DFT results

We ran HSE06 ΔSCF on r2SCAN+rVV10 geometries on an N atom (in a molecule with no bond to the surface; bonded to C and Mo; one of 2 alike) of intact adsorbed Mo(NtBu)2(NMe2)2 on α-cristobalite SiO$_{2}$(101) surface with 2.4 OSi(CH3)3 and 2.4 OH groups per nm² (coverage = 0.61/nm2) (remark: not checked against measurements; one of several forms of this termination) and found that its core-level N 1s binding-energy shift (relative to N bonded to C and Mo in gaseous Mo(NtBu)2(NMe2)2) is -0.79 eV.

We ran RPBE on lattice diffusion of Cl in fcc Au (remark: the same calculation in r2SCAN missed its lab check) and found that its overall diffusion activation energy (migration plus any defect formation) is 0.68 eV.

We ran r2SCAN on gallium(III) antimonide (GaSb) (F$\bar{4}$3m) (fully relaxed (001)[110] shear deformation) and found that its ε$_{⊥}$ (normal to the slip plane) at shear strain γ = 21% is 3.4 %, its ε$_{⊥}$ (normal to the slip plane) at shear strain γ = 24.5% is 4.3 %, its ε$_{⊥}$ (normal to the slip plane) at shear strain γ = 28% is 5.2 %, its ε$_{⊥}$ (normal to the slip plane) at shear strain γ = 31.5% is 6.1 % and its ε$_{⊥}$ (normal to the slip plane) at shear strain γ = 35% is 6.6 %.

When Sc at the [001] Σ17 (410) symmetric tilt GB in fcc Cu (Cu-site substitution, solute areal density 1.26 nm⁻²) is calculated with PBEsol + Landauer transport (remark: the same calculation in r2SCAN missed its lab check on pure metals' clean boundaries; may not be converged), the solute-induced increase in specific grain boundary resistance is 0.079 fΩ m², the ASR (area-specific resistance) is 0.207 fΩ m², the mean electron reflectance is 19.1 % and the Landauer conductance divided by cross-sectional area is 0.9210 ×10¹⁵ S/m².